β-phase Si3N4 (10-10) surface functionalized with NH2 at 4.5 groups/nm² and NH at 4.5 groups/nm², etch step (*N)SiF3 + HF(g) → *NH + SiF4(g) (HF breaking the last Si-N back bond, with a neighbouring group of the surface as the proton's relay; once the site has reacted with 2 HF; the site also has a dative bond to *NH2), computational cell spanning 1.32 nm² in the surface plane / r2SCAN+rVV10 / minimum of the two new N-H bond lengths in the product: 1.01 Å / length of the new N-H bond in the product, longer of two: 1.02 Å
(101)-oriented α-cristobalite SiO2 with 4.9 single surface silanol groups per square nanometer, etch step (*NH)Si(CH3)3 + H2O(g) → *NH2 + Si(CH3)3(OH)(g) (H2O breaking the last Si-N back bond), computational cell spanning 1.63 nm² in the surface plane / r2SCAN+rVV10 / new N-H bond length in the product: 1.01 Å